DFT results

NiScC2 (#129), (100)-oriented surface, 10.0 Å film / SG4 / near-Fermi-level density of states (DOS, window half-width ≈ 0.2 eV): 0.471 states/eV per atom
Al8Rh (#139), (001)-oriented surface, 7.9 Å film / r2SCAN meta-GGA (remark: doubtful) / near-Fermi-level density of states (DOS, window half-width ≈ 0.2 eV): 0.349 states/eV per atom
NiRuMo, slab cut parallel to the (010) plane, about 8 Å thick (on the ordered crystal's own axes) / BEEF-vdW / near-Fermi-level density of states (DOS, window half-width ≈ 0.2 eV): 1.119 states/eV per atom
Ti5Nb2 (C2/c), (001) surface, 8.0 Å film / GGA-PBEsol / near-Fermi-level density of states (DOS, window half-width ≈ 0.2 eV): 1.496 states/eV per atom
FeNb8 (#69), (001)-oriented surface, 6.8 Å film / r2SCAN meta-GGA / near-Fermi-level density of states (DOS, window half-width ≈ 0.2 eV): 1.091 states/eV per atom / spin polarization P close to the Fermi level: 4.01 % / largest on-site spin moment: 2.297 μB
GaHf2C (#166), (11-20)-oriented surface, 9.8 Å film / HSE12 / near-Fermi-level density of states (DOS, window half-width ≈ 0.2 eV): 0.351 states/eV per atom
Sc6Zn5Si (Cmmm), (010) surface, 7.0 Å film / r2SCAN meta-GGA / near-Fermi-level density of states (DOS, window half-width ≈ 0.2 eV): 0.801 states/eV per atom
CoPt3 (I4/mmm), (100) surface, 5.7 Å film / BEEF-vdW / near-Fermi-level density of states (DOS, window half-width ≈ 0.2 eV): 1.384 states/eV per atom / largest on-site spin moment: 2.112 μB
Ni2Pt2CoSi4 (#156), (11-20)-oriented surface, 7.8 Å film / BEEF-vdW / near-Fermi-level density of states (DOS, window half-width ≈ 0.2 eV): 0.646 states/eV per atom
Hf2MgS4 (#12) / GGA-PBEsol / near-Fermi-level density of states (DOS, window half-width ≈ 0.2 eV): 0.383 states/eV per atom
RuTi2 (#139), (100)-oriented surface, 4.6 Å film / GGA-PBEsol / near-Fermi-level density of states (DOS, window half-width ≈ 0.2 eV): 1.476 states/eV per atom
RuTa, slab cut parallel to the (010) plane, about 10 Å thick / optB86b-vdW+SOC / near-Fermi-level density of states (DOS, window half-width ≈ 0.2 eV): 0.912 states/eV per atom
TiZr2HfN4 (#156), (11-20)-oriented surface, 7.7 Å film / HSE06 hybrid DFT / near-Fermi-level density of states (DOS, window half-width ≈ 0.2 eV): 0.366 states/eV per atom
Ga4Ba (#139), (100)-oriented surface, 9.1 Å film / GGA-PBEsol (remark: doubtful) / near-Fermi-level density of states (DOS, window half-width ≈ 0.2 eV): 0.553 states/eV per atom
GaPd5Pt6 (#71), (001)-oriented surface, 11.7 Å film / DFT-LDA / near-Fermi-level density of states (DOS, window half-width ≈ 0.2 eV): 1.394 states/eV per atom
SrZn2InGa (I4mm) / r2SCAN meta-GGA / near-Fermi-level density of states (DOS, window half-width ≈ 0.2 eV): 0.320 states/eV per atom
Ga2Sc2La (#139), (100)-oriented surface, 6.6 Å film / rMS-RPBEl / near-Fermi-level density of states (DOS, window half-width ≈ 0.2 eV): 1.377 states/eV per atom
V2Nb4C3 (#157) / HSE06 hybrid DFT / near-Fermi-level density of states (DOS, window half-width ≈ 0.2 eV): 0.281 states/eV per atom
ZnAuMgBa (#160), (11-20)-oriented surface, 4.7 Å film / HSE06 hybrid DFT / near-Fermi-level density of states (DOS, window half-width ≈ 0.2 eV): 0.525 states/eV per atom
GaAu2Sr (#194) / MS-PBEl / near-Fermi-level density of states (DOS, window half-width ≈ 0.2 eV): 0.447 states/eV per atom
PdCo (#187), (11-20)-oriented surface, 5.3 Å film / GGA-PBEsol / near-Fermi-level density of states (DOS, window half-width ≈ 0.2 eV): 1.106 states/eV per atom / largest on-site spin moment: 2.099 μB
Nb3N2 (#167) / r2SCAN meta-GGA / near-Fermi-level density of states (DOS, window half-width ≈ 0.2 eV): 0.489 states/eV per atom
AgSn2Sb (R-3m), (11-20) surface, 8.4 Å film / r2SCAN meta-GGA (remark: doubtful) / near-Fermi-level density of states (DOS, window half-width ≈ 0.2 eV): 0.463 states/eV per atom
Cu3Ag (#123) / GGA-PBEsol / near-Fermi-level density of states (DOS, window half-width ≈ 0.2 eV): 0.290 states/eV per atom
AmCl3 (#176) / r2SCAN meta-GGA (remark: doubtful) / near-Fermi-level density of states (DOS, window half-width ≈ 0.2 eV): 1.104 states/eV per atom / spin polarization P close to the Fermi level: 100 %
InLa2Ge (#38), (010)-oriented surface, 13.9 Å film / r2SCAN+SOC / near-Fermi-level density of states (DOS, window half-width ≈ 0.2 eV): 0.973 states/eV per atom
La3Ir (Pnma), (100) surface, 3.7 Å film / GGA-PBEsol / near-Fermi-level density of states (DOS, window half-width ≈ 0.2 eV): 1.603 states/eV per atom
InAu5Ca4 (#123), (110)-oriented surface, 7.6 Å film / r2SCAN meta-GGA / near-Fermi-level density of states (DOS, window half-width ≈ 0.2 eV): 0.555 states/eV per atom
InPtMg (#216), (110)-oriented surface, 8.9 Å film / GGA-PBEsol / near-Fermi-level density of states (DOS, window half-width ≈ 0.2 eV): 0.431 states/eV per atom
Y3Ge2Si2 (#12), (001)-oriented surface, 6.7 Å film / GGA-PBEsol / near-Fermi-level density of states (DOS, window half-width ≈ 0.2 eV): 0.625 states/eV per atom
rhombohedral Ni3Se2 (R32), (0001) surface, 4.7 Å film / v2-sregTM / near-Fermi-level density of states (DOS, window half-width ≈ 0.2 eV): 1.394 states/eV per atom
Hf2Pd3Ag (P4mm), (110) surface, 9.7 Å film / GGA-PBEsol / near-Fermi-level density of states (DOS, window half-width ≈ 0.2 eV): 0.603 states/eV per atom